Computed values

r²SCAN gives the magnesium cobalt germanide Mg4Co7Ge (P-3m1) a mass density of 5.97 g/cm^3, a cohesive energy Ec of 3.69 eV per atom and a DOS(EF) of 0.585 per eV per atom.
r²SCAN gives the titanium tantalum boride TiTaB2 (Cmcm) an atomic volume of 10.8 A^3/atom.
r²SCAN predicts that the (10-11) face of Pd3Se6S2 (R-3) (slab: large) has a r²SCAN ΔE_ads(H) of -0.17 eV, a r²SCAN adsorption energy of OOH of 4.13 eV and a r2SCAN adsorption energy of H relative to that of OOH of -4.30 eV.
r²SCAN gives Mo3OTe3 (R-3) a mass density of 6.70 g/cm^3 and a cohesive energy Ec of 4.31 eV per atom.
r2SCAN+rVV10 gives Ti2TaFe6AlSi2 (Immm) a G-modulus of 168 GPa and an E of 411 GPa.
r2SCAN+rVV10 predicts that Pb2InTe2Br (Cmcm) has a layer exfoliation energy of 26.7 meV Å⁻².
r²SCAN gives W2Au2C (R-3m) a net spin moment of 0.00 μB per atom.
r²SCAN predicts that the lanthanum copper silicide LaCuSi (I4_1md) has a bulk modulus K of 86 GPa.